Simulation summary

compound & symmetry & theory & result \\
\hline
AgCu$_2$F$_5$ & Cmcm & HSE & computed least direct gap 3.14 eV \\
BaCu$_2$GeSeS$_3$ & P1 & HSE & computed least direct gap 1.60 eV; computed band gap with spin-orbit coupling 1.60 eV \\